harmonic transition-state theory on RPBE//rev-vdW-DF2 run on N(CH₃)₂ ligand loss from adsorbed Al(N(CH₃)₂)(acac) giving surface-bound Al(acac) and N(CH₃)₂ species on RuAl(110) (Al/Ru-terminated), acac: acetylacetonate finished: lg(k_fwd/s⁻¹) at 200 °C = 1.1, lg(k_fwd/s⁻¹) at 300 °C = 3.0, lg(k_fwd/s⁻¹) at 400 °C = 4.4, log₁₀(k_−1/s⁻¹), reverse step, per site with θ = 1 for each reacting adsorbate, T = 300 °C = 6.0
harmonic transition-state theory on rev-vdW-DF2 run on dissociation of adsorbed Ir(CO) into Ir* and CO* on Ir(100) (remark: this method missed its lab check on barriers) finished: lg(k_fwd/s⁻¹) at 200 °C = 7.5, lg(k_fwd/s⁻¹) at 300 °C = 8.4, lg(k_fwd/s⁻¹) at 400 °C = 9.0, log₁₀(k_−1/s⁻¹), reverse step, per site with θ = 1 for each reacting adsorbate, T = 300 °C = 7.9
harmonic transition-state theory on r2SCAN+rVV10//rev-vdW-DF2 run on reaction Ru(C2H5)Cp(CO)2* + O* → Ru(CH3CH)Cp(CO)2* + OH* on Ru(10-11) (remark: the same calculation in rev-vdW-DF2 missed its lab check on barriers; the barrier may be far too high, as the path may not begin at the reactant's lowest pose) finished: common logarithm of the rate constant of the forward reaction in s⁻¹ per site, at 200 °C and unit coverages = -4.8, common logarithm of the rate constant of the forward reaction in s⁻¹ per site, at 300 °C and unit coverages = -1.7, common logarithm of the rate constant of the forward reaction in s⁻¹ per site, at 400 °C and unit coverages = 0.5
harmonic transition-state theory on rev-vdW-DF2 run on reaction Rh(cyclo[CH2CHCHCHCHCH])(EtCp)* → Rh(EtCp)* + cyclo[CH2CHCHCHCHCH]* on Rh(100) (remark: this method missed its lab check on barriers; an adsorbate's ring lies on the surface, and has nearly left its metal; the barrier may be far too high, as the path may not begin at the reactant's lowest pose) finished: lg(k_fwd/s⁻¹) at 200 °C = 3.6, lg(k_fwd/s⁻¹) at 300 °C = 5.2, lg(k_fwd/s⁻¹) at 400 °C = 6.4
harmonic transition-state theory on RPBE//rev-vdW-DF2 run on reaction Cu(hfac)(cod)* → Cu(cod)* + hfac* on Al/Cu-terminated θ-CuAl2(101), cod: 1,5-cyclooctadiene, hfac: hexafluoroacetylacetonate (remark: it probably has a faster way to split) finished: lg(k_fwd/s⁻¹) at 200 °C = 12.5, lg(k_fwd/s⁻¹) at 300 °C = 12.6, lg(k_fwd/s⁻¹) at 400 °C = 12.8, common logarithm of the reaction probability per molecule striking the surface from the gas at 300 °C = -4.5
harmonic transition-state theory on optB88-vdW//rev-vdW-DF2 run on the reaction RuF5* → RuF4* + F* on Ru/Si-terminated CsCl-type RuSi(110) precovered with 4.1 I per nm², 0.97 nm² cell (remark: the same calculation in rev-vdW-DF2 missed its lab check on clean surfaces' barriers; the surface itself rearranges; an adsorbed state may be short-lived; it may split as it lands; the layer rearranges into a higher form than its reference, and a lower one may exist; no saddle, as the path falls straight to the products; may be too fast, as any rise to the separated fragments isn't counted) finished: lg(k_fwd/s⁻¹) at 200 °C = 13.0, lg(k_fwd/s⁻¹) at 300 °C = 13.1, lg(k_fwd/s⁻¹) at 400 °C = 13.1
harmonic transition-state theory on optB88-vdW//rev-vdW-DF2 run on acac ligand transfer from adsorbed Mo(acac)2 to the Mo(111) surface leaving adsorbed Mo(acac), acac: acetylacetonate (remark: the same calculation in rev-vdW-DF2 missed its lab check on barriers; an earlier saddle may be higher) finished: lg(k_fwd/s⁻¹) at 200 °C = 10.8, lg(k_fwd/s⁻¹) at 300 °C = 11.2, lg(k_fwd/s⁻¹) at 400 °C = 11.4, log₁₀(k_−1/s⁻¹), reverse step, per site with θ = 1 for each reacting adsorbate, T = 300 °C = 9.6
harmonic transition-state theory on r2SCAN+rVV10//rev-vdW-DF2 run on elementary step Al(N(CH₃)₂)3Cl* → Al(N(CH₃)₂)2Cl* + N(CH₃)₂* over the Al-terminated (100) surface of NiAl (remark: the same calculation in rev-vdW-DF2 missed its lab check on barriers) finished: lg(k_fwd/s⁻¹) at 200 °C = 5.7, lg(k_fwd/s⁻¹) at 300 °C = 7.0, lg(k_fwd/s⁻¹) at 400 °C = 7.9, log₁₀(k_−1/s⁻¹), reverse step, per site with θ = 1 for each reacting adsorbate, T = 300 °C = -0.6